r2SCAN+rVV10//rev-vdW-DF2 gives Cp ligand loss, Al(CH3CH(CH2)CH3)2(C5H5)(ads) → Al(CH3CH(CH2)CH3)2(ads) + C5H5(ads), on the Al-terminated Ni2Al3(10-11) surface (remark: the same calculation in rev-vdW-DF2 missed its lab check) an energy of the transition state relative to the gas-phase reactant of -1.81 eV.